First-principles data

Y5Ge2O12(001) surface [C2/m], terminated by 2 O over Y and, on the other side, terminated by Y over 2 O | r2SCAN meta-GGA | average surface energy 1.43 J/m^2 | tensile surface stress averaged over both faces and all in-plane directions 0.1 N/m
dilithium cuprate(101) surface [Immm], terminated by Li over O and, on the other side, terminated by Cu over Li | r2SCAN meta-GGA | average surface energy 1.16 J/m^2 | E_CBM − ESS (lowest unoccupied surface state) 0.67 eV | tensile surface stress averaged over both faces and all in-plane directions 1.2 N/m
Mg17GaAl11(11-1) surface [Cm], terminated by half a layer of Mg over 2 Al, Mg, 2 Mg, Mg and GaAl2 and, on the other side, terminated by half a layer of Mg over 2 Mg, 2 Al, Mg, 2 Mg, Mg and 3 Al | r2SCAN meta-GGA | average surface energy 0.80 J/m^2 | tensile surface stress averaged over both faces and all in-plane directions 1.2 N/m
Cu2HgIn2S5(001) surface [Cm], terminated by Cu over S and, on the other side, terminated by S over Cu | r2SCAN meta-GGA | average surface energy 0.52 J/m^2 | tensile surface stress averaged over both faces and all in-plane directions 0.5 N/m
Nb3AlC(001) surface [Cmcm], terminated by Nb over C and, on the other side, terminated by NbAl over Nb | r2SCAN meta-GGA | average surface energy 2.50 J/m^2 | tensile surface stress averaged over both faces and all in-plane directions 3.6 N/m
SrCo2Sn8(001) surface [Cccm], terminated by Sn over 2 Sn and, on the other side, terminated by Sr2Sn2 over Sn | r2SCAN meta-GGA | average surface energy 0.69 J/m^2 | tensile surface stress averaged over both faces and all in-plane directions 1.0 N/m
V3GaC2(10-11) surface [P6_3/mmc], terminated by Ga (out of GaC) over V, V, C (out of GaC), V, C, GaC and V and, on the other side, terminated by V over C, Ga (out of GaC), V, V, V, C (out of GaC) and C | r2SCAN meta-GGA | average surface energy 2.23 J/m^2 | tensile surface stress averaged over both faces and all in-plane directions 2.7 N/m
ScAuAl4Ge2(10-11) surface [R-3m], terminated by Sc over Al and, on the other side, terminated by Al over Ge | r2SCAN meta-GGA | average surface energy 1.13 J/m^2 | tensile surface stress averaged over both faces and all in-plane directions 0.9 N/m